Calculated properties

formula & system & functional & remark & electronic reaction energy [eV] & reaction free energy with each gas at 1 bar (200 °C) [eV] & reaction free energy with each gas at 1 bar (300 °C) [eV] & reaction free energy with each gas at 1 bar (400 °C) [eV] \\
\hline
Pt(PF$_{3}$)$_{4}$(g) + 1/3 Si$_{3}$H$_{8}$(g) → PtSi(s) + 4 PF$_{3}$(g) + 4/3 H$_{2}$(g) & - & optB88-vdW//rev-vdW-DF2 & this method missed its lab check, putting depositions too far uphill & 0.19 & -2.84 & -3.40 & -3.96 \\
the reaction Ir(MeCp)(cod)(g) + 37/2 H2(g) → Ir(s) + 14 CH4(g) & cod: 1,5-cyclooctadiene & optB88-vdW//rev-vdW-DF2 & this method missed its lab check, putting depositions too far uphill & -14.78 & -10.07 & -9.64 & -9.14 \\
reaction Rh(acac)(cod)(g) + 63/4 O2(g) → Rh(s) + 11 CO2(g) + 2 CO(g) + 19/2 H2O(g) & acac: acetylacetonate, cod: 1,5-cyclooctadiene & optB88-vdW//rev-vdW-DF2 & this method missed its lab check, putting depositions too far uphill & -62.61 & -66.46 & -67.29 & -68.13 \\
reaction Ru(tmm)(CO)3(g) + 2 N2H4(g) → Ru(s) + 2 C2H4(g) + 3 CO(g) + 3 H2(g) + 2 N2(g) & tmm: trimethylenemethane & RPBE//rev-vdW-DF2 & this method missed its lab check, putting depositions too far uphill & 1.40 & -4.32 & -5.29 & -6.27 \\
reaction Ta(N(CH3)2)5(g) + 2 SiH3CH3(g) → TaSi2(s) + 5 HCN(g) + 9/2 H2(g) + 7 CH4(g) & - & rev-vdW-DF2 & this method missed its lab check, putting depositions too far uphill & 5.26 & -4.93 & -6.78 & -8.64 \\
the reaction MoF5(g) + 13/4 SiH3N(CH3)2(g) → MoSi2(s) + 5/4 SiF4(g) + 13/4 CH3NCH2(g) + 13/2 H2(g) & - & rev-vdW-DF2 & this method missed its lab check, putting depositions too far uphill & -2.80 & -7.07 & -7.80 & -8.55 \\
reaction 2 Ru(C6H6)(chd)(g) + 6 SiH3Cl(g) → Ru2Si3(s) + 2 C6H6(g) + 3 SiCl2(g) + 6 C2H2(g) + 11 H2(g) & chd: 1,3-cyclohexadiene & rev-vdW-DF2 & this method missed its lab check, putting depositions too far uphill & 12.56 & 1.83 & -0.11 & -2.07 \\
reaction 3 MoO2Cl2(g) + 4 H2(g) → Mo(s) + 2 MoOCl3(g) + 4 H2O(g) & - & r2SCAN+rVV10//rev-vdW-DF2 & this method missed its lab check, putting depositions too far uphill & 0.01 & 0.80 & 0.82 & 0.84 \\
reaction Ru(chd)(CO)3(g) + SiCl4(g) + H2(g) → RuSi(s) + C6H6(g) + 3 CO(g) + 4 HCl(g) & chd: 1,3-cyclohexadiene & RPBE//rev-vdW-DF2 & this method missed its lab check, putting depositions too far uphill & 3.70 & -0.14 & -0.85 & -1.57 \\
reaction 8 AlH3(N(CH3)3)(g) + RuCl2(CO)3(g) → RuAl6(s) + 2 AlCl(g) + 8 N(CH3)3(g) + 3 CO(g) + 12 H2(g) & - & r2SCAN+rVV10//rev-vdW-DF2 & this method missed its lab check, putting depositions too far uphill & 1.85 & -8.39 & -10.36 & -12.34 \\
reaction 7/3 Al3Sc(s) + Al(C2H5)3(g) → 2 Al4C3(s) + 7/3 ScH2(s) + 31/6 H2(g) & - & r2SCAN+rVV10//rev-vdW-DF2 & this method missed its lab check, putting depositions too far uphill & -1.94 & -4.86 & -5.16 & -5.47 \\
reaction 3 Ir(acac)(CO)2(g) + 5 SiH4(g) → Ir3Si5(s) + 3 CH3C(O)CHCCH2(g) + 3/2 CO2(g) + 9/2 CO(g) + 10 H2(g) + 3/2 H2O(g) & acac: acetylacetonate & RPBE//rev-vdW-DF2 & this method missed its lab check, putting depositions too far uphill & 2.59 & -6.23 & -7.87 & -9.54 \\